Neutral V_Ge in rhombohedral GeSb2Te4 (R3m, No. 160) (28-atom supercell, referenced to the pure elements) was studied in rev-vdW-DF2, where its energy of formation equals 1.0 eV. Within GFN1-xTB (tight binding), trigonal In6N5P (P3m1, No. 156) is found to have a C44 of 18.60 GPa, a Poisson's ratio (Hill) of 0.348 and a Vickers hardness HV from an empirical formula of 3.607 GPa. Within PBE, the chalcopyrite ZnGeAs2(110) surface (8.1 Å thick film) is found to have a surface energy σ of 0.6 J/m². Pb_Al (site 2 of 3) in rhombohedral Al3GaO6 (R3, No. 146) (substitution level 1/12) was studied in RPBE+D3 (remark: doubtful: it includes the strain energy of another functional's geometry), where its substitution energy equals 7.7 eV.